r2SCAN meta-GGA run on Hf2VSnS8 (P2/m), neutral S vacancy (next to 1 Hf and 2 V), 36-atom cell, from the pure elements (remark: doubtful: it includes the strain energy of another functional's geometry) finished: formation energy E_f = 0.81 eV
r2SCAN meta-GGA run on PtPdAgB (R3m), neutral Pt vacancy, 28-atom cell, from the pure elements finished: formation energy E_f = 1.38 eV